{"compound": "Σ49 (9-14)[11-2] symmetric tilt grain boundary in fcc Rh", "method": "DFT-PBEsol", "remark": "not checked against measurements", "interfacial work of separation [J/m^2]": 4.28}
{"compound": "Σ3(44-5)/(-2-27)[1-10] asymmetric tilt boundary of body-centered cubic molybdenum", "method": "RPBE", "remark": "not checked against measurements", "interfacial work of separation [J/m^2]": 4.91}
{"compound": "asymmetric Σ9 (5 5 11)/(1 1 13) grain boundary with tilt axis [1-10] in face-centered cubic aluminum", "method": "RPBE", "remark": "not checked against measurements; may depend on the cell's size", "interfacial work of separation [J/m^2]": 1.42}
{"compound": "asymmetric Σ9 (111)/(-1-15) grain boundary with tilt axis [1-10] in face-centered cubic copper", "method": "DFT-PBEsol", "remark": "not checked against measurements; a lower structure may exist; may depend on the cell's size", "interfacial work of separation [J/m^2]": 2.85}
{"compound": "[11-2] symmetric tilt GB Σ21(4-21) of FCC iridium", "method": "DFT (r2SCAN)", "remark": "not checked against measurements", "interfacial work of separation [J/m^2]": 4.66}
{"compound": "(104)[010] symmetric tilt grain boundary in MoSi2 with the C11b structure", "method": "DFT (r2SCAN)", "remark": "not checked against measurements; the cut leaves faces that lie above the crystal's plain ones", "interfacial work of separation [J/m^2]": 3.74}
{"compound": "Σ3(33-2)/(-1 -1 14)[1-10] asymmetric tilt boundary of body-centered cubic tungsten", "method": "RPBE", "remark": "not checked against measurements", "interfacial work of separation [J/m^2]": 5.67}
{"compound": "Σ5 (430)/(100)[001] asymmetric tilt grain boundary in bcc Ta", "method": "DFT-PBEsol", "remark": "not checked against measurements", "interfacial work of separation [J/m^2]": 4.03}
{"compound": "the (021) twin boundary in C54 TiSi2", "system": "with a the shortest axis and c the longest", "method": "DFT-PBEsol", "remark": "not checked against measurements", "interfacial work of separation [J/m^2]": 3.08}
{"compound": "Σ57 (227)[1-10] symmetric tilt grain boundary in CsCl-type IrAl", "method": "RPBE", "remark": "not checked against measurements", "interfacial work of separation [J/m^2]": 3.15}
{"compound": "Σ11 (995)/(-3 -3 13)[1-10] asymmetric tilt grain boundary in diamond-cubic Si", "method": "hybrid DFT (HSE06)", "remark": "not checked against measurements; may not be converged", "interfacial work of separation [J/m^2]": 2.67}